Sc2Se2Te, sheet, +0.75% biaxial strain in its plane by DFT-PBE -> computed Eg (direct) 1.130 eV
trigonal ordered WS0.5Te1.5 (P3m1) by rev-vdW-DF2 -> E_form -0.23 eV per atom
tetragonal Y2Sc3N5 (I4/mmm) by DFT-PBE -> E_form -1.86 eV per atom
trigonal BeZnS2 (P3m1) by DFT-PBEsol -> εs 8.1